Calculated properties

compound; space group; system; functional; remark; ⁴³Ca quadrupolar coupling constant CQ [MHz]; ∫(ρ↑ − ρ↓) dV over the atom's Voronoi cell [electrons]
hexagonal gallium nitride; -; Ca_Ga-Sc_Ga, charge 0, spin 1/2, about C1 symmetry, nucleus: Ca with 4 N at 2.19 to 2.25 Å, part of the defect, 2.25 Å from the atom with the most spin; r2SCAN on HSE06 geometries; -; -2.66; 0.038
alpha-alumina; #167; Ca_Al-F_O, charge -1, spin 1/2, about C1 symmetry, nucleus: Ca with 5 O at 2.08 to 2.36 Å and 1 F at 2.09 Å, part of the defect, 3.23 Å from the atom with the most spin; r2SCAN on HSE06 geometries; this charge is never the stable one; -5.62; 0.119